Calculated properties

* rhombohedral ordered Ga$_{0.5}$Al$_{0.5}$Sb (No. 160), Ti$_\text{Al}$ center, 1 in 7: HSEsol theoretical E$_{LUMO}$ − E$_{HOMO}$ 0.000 eV, net magnetic moment of the simulation cell (spin only) 1 μB, largest single-site spin moment (m$_{max}$) 0.860 μB
* stishovite (SiO$_2$) (No. 136), Pd$_\text{Si}$ center, 1 in 8: HSE theoretical E$_{LUMO}$ − E$_{HOMO}$ 3.069 eV
* trigonal In$_3$Al$_3$P$_2$Sb$_4$ (No. 156), Al$_\text{In}^{0}$ center (site 1 of 3), 36-atom cell: r²SCAN theoretical E$_{LUMO}$ − E$_{HOMO}$ 0.000 eV
* trigonal InGa$_3$Te$_2$S$_2$ (No. 156): HSE06@PBE (remark: doubtful: the step to a band edge, which was taken from another method's bands, may not hold here) theoretical E$_{LUMO}$ − E$_{HOMO}$ 0.095 eV
* SnOS (P213), N substituting for O, 1 in 16: PBE+D3(BJ) theoretical E$_{LUMO}$ − E$_{HOMO}$ 0.000 eV
* trigonal WMoS$_2$Se$_2$ (No. 164), Nb$_\text{W}$ center, 1 in 6: PBE+D3(BJ) theoretical E$_{LUMO}$ − E$_{HOMO}$ 0.000 eV
* wurtzite InN, Si$_\text{In}$ center, 1 in 18: r²SCAN theoretical E$_{LUMO}$ − E$_{HOMO}$ 0.000 eV
* trigonal ordered Zr$_{0.5}$Ti$_{0.5}$S$_2$ (No. 164), V$_\text{Ti}^{0}$ center, 24-atom cell: PBE+D3(BJ) (remark: doubtful: the moment doesn't fit the electron count, so bands are partly filled on this k-mesh) theoretical E$_{LUMO}$ − E$_{HOMO}$ 0.000 eV
* 2H-CrSe$_2$, V$_\text{Cr}^{0}$ center, under +1% of biaxial strain in the (0001) plane, 24-atom cell: LDA (remark: doubtful: the moment doesn't fit the electron count, so bands are partly filled on this k-mesh) theoretical E$_{LUMO}$ − E$_{HOMO}$ 0.000 eV
* tetragonal copper gallium selenide (CuGa$_5$Se$_8$) (No. 111), V$_\text{Se}^{0}$ center (next to 3 Ga), 28-atom cell: vdW-DF2 theoretical E$_{LUMO}$ − E$_{HOMO}$ 0.000 eV
* 4H-SiC, C$_\text{i}^{0}$ center, 32-atom cell: GFN1-xTB (tight binding) theoretical E$_{LUMO}$ − E$_{HOMO}$ 0.340 eV
* trigonal HfZrS$_3$Se (No. 156), V$_\text{S}^{0}$ center (site 2 of 3), 24-atom cell: GGA-PBE theoretical E$_{LUMO}$ − E$_{HOMO}$ 0.000 eV
* PNbS4 (I-4): GGA-PBE theoretical E$_{LUMO}$ − E$_{HOMO}$ 0.000 eV
* monoclinic Bi$_2$Sb$_2$SeTe$_5$ (No. 8), Sn$_\text{Bi}$ center (site 1 of 2), 1 in 6: PBE+D3(BJ) theoretical E$_{LUMO}$ − E$_{HOMO}$ 0.000 eV
* rhombohedral GeSb$_2$Te$_4$ (No. 160): LDA theoretical E$_{LUMO}$ − E$_{HOMO}$ 0.197 eV
* antiperovskite Sr$_3$SnO, P$_\text{Sn}$ center, 1 in 7: GGA-PBEsol theoretical E$_{LUMO}$ − E$_{HOMO}$ 0.000 eV
* rhombohedral ordered RuGe$_{0.75}$Si$_{0.25}$ (No. 146): LDA theoretical E$_{LUMO}$ − E$_{HOMO}$ 0.122 eV
* monoclinic WSSe (No. 6), Cl$_\text{S}$ center (site 4 of 4), 25% Cl: GFN1-xTB (tight binding) theoretical E$_{LUMO}$ − E$_{HOMO}$ 0.000 eV
* cubic NaBaSrO$_6$Cl (No. 216): PBE0@PBE theoretical E$_{LUMO}$ − E$_{HOMO}$ 3.740 eV
* orthorhombic In$_3$Ga$_3$PAs$_5$ (No. 25), Cd$_\text{In}$ center (next to 2 As and 2 P), 1 in 6: WC theoretical E$_{LUMO}$ − E$_{HOMO}$ 0.000 eV
* trigonal In$_2$AlP$_2$Sb (No. 156), Ru$_\text{In}$ center (site 3 of 4), 1 in 12: GGA-PBEsol (remark: doubtful: the moment doesn't fit the electron count, so bands are partly filled on this k-mesh) theoretical E$_{LUMO}$ − E$_{HOMO}$ 0.000 eV
* trigonal ordered Si$_{0.5}$Ge$_{0.5}$ (No. 156), Ge$_\text{i}^{0}$ center, under +1.5% of biaxial strain in the (0001) plane ({111} on the underlying cubic axes), 24-atom cell: SCAN theoretical E$_{LUMO}$ − E$_{HOMO}$ 0.000 eV
* orthorhombic ordered Ge$_{0.875}$Si$_{0.125}$ (No. 35), V$_\text{Ge}^{0}$ center (site 3 of 5), 32-atom cell: optB88-vdW theoretical E$_{LUMO}$ − E$_{HOMO}$ 0.000 eV
* trigonal Sn$_2$Ge$_7$Si$_3$ (No. 156): GGA-PBE theoretical E$_{LUMO}$ − E$_{HOMO}$ 0.021 eV
* monoclinic HfPtS$_2$Se$_2$ (No. 6), Br$_\text{Se}$ center (next to 2 Hf and 1 Pt), 1 in 8: HSE03 (remark: doubtful: the step to a band edge, which was taken from another method's bands, may not hold here) theoretical E$_{LUMO}$ − E$_{HOMO}$ 0.000 eV
* palladium tantalum selenide (PdTa$_2$Se$_5$), V$_\text{Pd}^{0}$ center in a sheet, 32-atom cell: r²SCAN theoretical E$_{LUMO}$ − E$_{HOMO}$ 0.000 eV
* orthorhombic In$_2$AlGaAsSb$_3$ (No. 38): GGA-PBE theoretical E$_{LUMO}$ − E$_{HOMO}$ 0.000 eV
* trigonal In$_2$GaAsSb$_2$ (No. 156), Te$_\text{Sb}$ center (next to 1 Ga and 3 In), 1 in 12: GGA-PBE theoretical E$_{LUMO}$ − E$_{HOMO}$ 0.000 eV
* PdTe2 (Pa-3), Br substituting for Te, 3.12% Br: vdW-DF-cx theoretical E$_{LUMO}$ − E$_{HOMO}$ 0.000 eV
* orthorhombic InAlPSb (No. 25), In$_\text{Sb}^{0}$ center, 32-atom cell: LDA theoretical E$_{LUMO}$ − E$_{HOMO}$ 0.000 eV
* β-Si3N4 (P63/m), neutral N interstitial, 28-atom cell: HSE06@PBE theoretical E$_{LUMO}$ − E$_{HOMO}$ 2.212 eV, net magnetic moment of the simulation cell (spin only) 1 μB, largest single-site spin moment (m$_{max}$) 0.162 μB
* trigonal Sn$_2$GeSeTe$_2$ (No. 156), V$_\text{Sn}^{0}$ center (next to 6 Te), 24-atom cell: r2SCAN+rVV10 theoretical E$_{LUMO}$ − E$_{HOMO}$ 0.000 eV